Simulation summary

Crystal  Space group  Theory  Magnetization M [μB/atom]
Ba2Mn(PO4)2  P21/c  r²SCAN+U  0.0
FrCrP2S7  C2  r²SCAN+rVV10  0.0
Mn12N5  P-31m  r2SCAN  0.0
CuTa2O6  C2/m  r²SCAN+U  0.0
Co3Ti(PO4)4  Pm  r²SCAN+U  0.0
RuI3  R-3  r²SCAN+rVV10  0.2
Mg2NiWO6  R3  r²SCAN+U  0.0
Co2CuAl3  P4/mmm  r2SCAN  0.0
Gd2NiCuIn  Amm2  r2SCAN  0.0
Ba2Sr2Mg  I4/mmm  r2SCAN  0.1
Ti12TaSn3  Pmmm  r2SCAN  0.3
BaSrAl  Cmcm  r2SCAN  0.2
Ta3V2Ge3  P63/mcm  r2SCAN  0.0
Ba2LaNpO6  P21/c  r²SCAN+U  0.0
UFeGa5  P4/mmm  r2SCAN  0.0
PbSnVCl6  P-31c  r²SCAN+U+rVV10  0.3
Cs2Rb3PuO6  C2/m  r2SCAN  0.1
NiPd8Al2  Immm  r2SCAN  0.0
Sr3PdIrO6  C2/c  r2SCAN  0.0
USbS4  P2/m  r²SCAN+rVV10  0.0
Li2FeF5  C2/c  r²SCAN+U  0.0
NiSiF6  P-31c  r²SCAN+U  0.0
U2ReSi3  P63/mmc  r2SCAN  0.5
Ca2NpO5  Cmcm  r2SCAN  0.0
V3PdCu  I4mm  r2SCAN  0.0
Tl2Mn2SbSe6  C2/m  r²SCAN+rVV10  0.6
TlCu4F7  Immm  r²SCAN+U  0.2
CoPtRuO6  P-31c  r²SCAN+U  0.0
Tl3Bi3PaSe8  R-3m  r²SCAN+rVV10  0.0
LiPuVF6  P-31c  r²SCAN+U  0.0
CsK2CrO4  I-42m  r²SCAN+U  0.1
Tl3NpTi2Te6  C2/m  r²SCAN+rVV10  0.0